DFT results

compound & case & theory & remark & Eb = E_slab + E_atom − E_slab+atom [eV] \\
\hline
a single Nb adatom on bare Si(100), with buckled dimers (p(2×2)) & unreacted with the surface & HSE06+D3(BJ)//r2SCAN+rVV10 & the same calculation in r2SCAN+rVV10 missed its lab check; the intact adatom is only metastable & 5.53 \\